Q: What does DFT-PBEsol give for the (110) surface plane of RuPtNi2Al4 (space group P4mm) (6.4-Å-thick slab)?
A: The surface energy γ is 1.8 J m-2.

Task: estimate the PET-MAD-S 1.6 (machine-learned potential) result for the (110) surface plane of TaRu2In (space group P4/mmm) (4.5-Å-thick slab).
Answer: surface energy γ 2.2 J m-2

Task: estimate the DFT-PBEsol result for the (100) surface plane of YTaO4 (space group I41md) (10.4-Å-thick slab).
Answer: surface energy γ 0.9 J m-2

Task: estimate the r²SCAN+rVV10 result for the (11-20) surface plane of Ti4TaRu3Cu2 (space group R3m) (8.7-Å-thick slab).
Answer: surface energy γ 2.4 J m-2

Task: estimate the optB88-vdW result for the (11-20) surface plane of Sr2Au2PAs (space group P-6m2) (6.6-Å-thick slab) (remark: doubtful: it includes the strain energy of another functional's geometry).
Answer: surface energy γ 1.0 J m-2

Q: What does r²SCAN+D3(BJ)-ATM give for the (100) surface plane of Mg2CdZnO4 (space group I-42m) (11.8-Å-thick slab)?
A: The surface energy γ is 2.7 J m-2.

Task: estimate the DFT-PBEsol result for the (110) surface plane of MgGa5 (space group C2/m) (7.3-Å-thick slab).
Answer: surface energy γ 0.6 J m-2

Q: What does DFT (r2SCAN) give for the (010) surface plane of BaCF (space group C2/m) (10.8-Å-thick slab) (remark: doubtful: the cell isn't fully relaxed)?
A: The surface energy γ is 0.6 J m-2.

Q: What does hybrid DFT (HSE06) give for the (0001) surface plane of Nb3C2 (space group R-3c) (7.5-Å-thick slab) (remark: doubtful: it includes the strain energy of another functional's geometry)?
A: The surface energy γ is 3.6 J m-2.

Q: What does DFT-PBEsol give for the (100) surface plane of BaCuBiAs (space group P4/nmm) (4.4-Å-thick slab)?
A: The surface energy γ is 0.6 J m-2.

Task: estimate the DFT (r2SCAN) result for the (110) surface plane of LuNiAl2 (space group Cmcm) (11.1-Å-thick slab).
Answer: surface energy γ 1.9 J m-2

Q: What does HSEsol give for the (001) surface plane of FeB-type ZrGe (5.4-Å-thick slab) (remark: doubtful: it includes the strain energy of another functional's geometry)?
A: The surface energy γ is 1.6 J m-2.